{"compound": "Ag2MnTeO6", "space_group": "R3", "method": "r2SCAN+U", "vibrational free energy (50 K) [meV/atom]": 63, "vibrational free energy (100 K) [meV/atom]": 60, "vibrational free energy (200 K) [meV/atom]": 48, "vibrational free energy (298 K) [meV/atom]": 28, "vibrational free energy (600 K) [meV/atom]": -68, "vibrational free energy (1000 K) [meV/atom]": -252}